Computed values

## LiCeMg4 in F-43m
DFT (PBE) results
magnetic moment: 0.00 μB/atom